| formula | system | theory | mean bond length from Ba to the ligand's phenolic O [Å] | mean bond length from Ba to hydroxide [Å] | mean bond length from Ba to water [Å] | number of hydrogen bonds donated to the outer waters | number of hydrogen bonds accepted from the outer waters |
|---|---|---|---|---|---|---|---|
| [Ba(C₆H₄O₂)(OH)(H₂O)₆]- in aqueous media | capped square antiprismatic, singlet, ligand bound by 2 phenolic O; ligand, in any protonation state: catecholate | B3LYP-D4/C-PCM with 12 explicit outer waters | 2.791 | 2.759 | 2.979 | 9 | 9 |